Computed values

Compound  Symmetry  Case  Theory  Remark  Result
BaCuBiAs (100) surface  P4/nmm, #129  t_film = 4.4 Å  r²SCAN  doubtful  density of states within about 0.2 eV of the Fermi energy 0.376 states/eV per atom
CoPt2Ni  R-3m  (11-20) surface, 12.0 Å film  r2SCAN+rVV10  -  density of states within about 0.2 eV of the Fermi energy 0.855 states/eV per atom; electron spin polarization in an energy window around EF -65.97 %; largest single-site spin moment (m_max) 2.229 μ_B
HfTi2C2N  I4mm, #107  -  optB88-vdW  -  density of states within about 0.2 eV of the Fermi energy 0.261 states/eV per atom
SnAu (110) surface  Pm-3m, #221  t_film = 7.4 Å  PBEsol  -  density of states within about 0.2 eV of the Fermi energy 0.462 states/eV per atom
Zr6C2N  -  (101) slab, thickness ≈ 10 Å, indexed as {301} in the underlying tetragonal cell, Ge substituted for the outermost C  WC  -  density of states within about 0.2 eV of the Fermi energy 0.914 states/eV per atom
PdSnSe3  P21/m, #11  -  r2SCAN+D3(BJ)  -  density of states within about 0.2 eV of the Fermi energy 0.394 states/eV per atom
YSc4Pd5  P4/mmm, #123  -  r²SCAN  -  density of states within about 0.2 eV of the Fermi energy 0.540 states/eV per atom
SrAg5In  -  (100) slab, approx. thickness 7 Å, Au instead of the outermost Ag  HSEsol+SOC  -  density of states within about 0.2 eV of the Fermi energy 0.286 states/eV per atom
HfZr2N  Cmc21  (100) surface, 6.4 Å film  HSE06  -  density of states within about 0.2 eV of the Fermi energy 0.611 states/eV per atom
AuCu2Zn (100) surface  I-4m2, #119  t_film = 5.6 Å  r2SCAN+rVV10  -  density of states within about 0.2 eV of the Fermi energy 0.306 states/eV per atom
CaMgLa2  P4/mmm  -  r2SCAN+D3(BJ)-ATM  -  density of states within about 0.2 eV of the Fermi energy 0.907 states/eV per atom; average band velocity magnitude at EF 2.781 10⁵ m/s
CoPt (001) surface  I41/amd, #141  t_film = 9.4 Å  PBEsol  -  density of states within about 0.2 eV of the Fermi energy 1.316 states/eV per atom; electron spin polarization in an energy window around EF -73.05 %; largest single-site spin moment (m_max) 2.042 μ_B
HfPtGe (10-10) surface  P-62m, #189  t_film = 5.8 Å  r2SCAN+SOC  -  density of states within about 0.2 eV of the Fermi energy 0.721 states/eV per atom
NbMo3S8  Cm, #8  isolated sheet, 2L  rVV10  -  density of states within about 0.2 eV of the Fermi energy 0.332 states/eV per atom
La3Au4Sn2 (010) surface  C2/m, #12  t_film = 4.7 Å  r²SCAN  doubtful  density of states within about 0.2 eV of the Fermi energy 0.551 states/eV per atom
NbMoRuC (11-20) surface  P-6m2, #187  t_film = 4.5 Å  r²SCAN  -  density of states within about 0.2 eV of the Fermi energy 0.779 states/eV per atom
Ca2Cu2Ga  C2/c, #15  -  LDA  -  density of states within about 0.2 eV of the Fermi energy 0.597 states/eV per atom
Ag2CuSnSe4 (100) surface  I-42m, #121  t_film = 8.5 Å  r²SCAN  -  density of states within about 0.2 eV of the Fermi energy 0.456 states/eV per atom
BaUTe4 (100) surface  C2/m, #12  t_film = 18.4 Å  PBEsol  -  density of states within about 0.2 eV of the Fermi energy 1.226 states/eV per atom; electron spin polarization in an energy window around EF 90.86 %; largest single-site spin moment (m_max) 2.167 μ_B
RhCo (110) surface  P4mm, #99  t_film = 7.4 Å  r²SCAN  -  density of states within about 0.2 eV of the Fermi energy 0.975 states/eV per atom; electron spin polarization in an energy window around EF -49.84 %; largest single-site spin moment (m_max) 2.193 μ_B
SrLa2  I4/mmm, #139  -  r2SCAN+SOC  -  density of states within about 0.2 eV of the Fermi energy 1.203 states/eV per atom; average band velocity magnitude at EF 2.872 10⁵ m/s
YPt4Ge  -  (001) slab, with a thickness of about 14 Å, orientation given in the ordered crystal's own axes  r²SCAN  -  density of states within about 0.2 eV of the Fermi energy 0.375 states/eV per atom
Zr2AlC (11-20) surface  R-3m, #166  t_film = 9.9 Å  r²SCAN  -  density of states within about 0.2 eV of the Fermi energy 0.660 states/eV per atom
Mg8Bi (110) surface  I4/mmm, #139  t_film = 13.7 Å  MS-PBEl  -  density of states within about 0.2 eV of the Fermi energy 0.491 states/eV per atom
Ta2Pt  I4/mcm  (101) surface, 12.0 Å film  PBEsol  -  density of states within about 0.2 eV of the Fermi energy 0.936 states/eV per atom
CuInSn  R-3m  -  r²SCAN  -  density of states within about 0.2 eV of the Fermi energy 0.354 states/eV per atom
ScAu3 (100) surface  Pmmn, #59  t_film = 9.6 Å  WC  -  density of states within about 0.2 eV of the Fermi energy 0.487 states/eV per atom
WRu3 (100) surface  I4/mmm, #139  t_film = 3.8 Å  HSE12  -  density of states within about 0.2 eV of the Fermi energy 0.582 states/eV per atom
VB3  R-3m, #166  -  HSEsol  -  density of states within about 0.2 eV of the Fermi energy 0.108 states/eV per atom
Mg2Au2Ag  P4/mbm, #127  -  HSE06  -  density of states within about 0.2 eV of the Fermi energy 0.278 states/eV per atom
CaIrSn  -  (100) slab, ≈11-Å-thick layer with the outermost Ca substituted by La, indices in the ordered crystal's lattice basis  r²SCAN  -  density of states within about 0.2 eV of the Fermi energy 0.498 states/eV per atom
CdSnBi2  I-42d  (110) surface, 9.5 Å film  r2SCAN+SOC  -  density of states within about 0.2 eV of the Fermi energy 0.122 states/eV per atom